{"formula": "K_Ta substitutional defect in amorphous Ru37Ta37N26", "case": "avg. over sites", "xc": "r²SCAN", "remark": "not checked against measurements; a learned potential made the glass; some hops differ from the host atom's; only 2 sites gave a value; sites were chosen for an easy hop of the host's atom", "binding energy to a neighbouring Ta vacancy (positive if they attract) [eV]": 0.15}
{"formula": "Zr_Ta substitutional defect in amorphous Ta40W35Si25", "case": "avg. over sites", "xc": "RPBE on r2SCAN geometries", "remark": "not checked against measurements; a learned potential made the glass; only 2 sites gave a value; sites were chosen for an easy hop of the host's atom", "binding energy to a neighbouring Ta vacancy (positive if they attract) [eV]": 0.40, "barrier to hop into a neighbouring Ta vacancy [eV]": 0.49, "activation energy of the vacancy hop relative to Ta's own (barrier difference less binding) [eV]": -0.75}